{"formula": "Si3Sn", "sg": "No. 160", "case": "substitutional boron impurity at the silicon site (BSi) (next to 3 Si and 1 Sn), 1 out of 21", "xc": "rev-vdW-DF2", "remark": "doubtful: it includes the strain energy of another functional's geometry", "substitution energy [eV]": 0.89}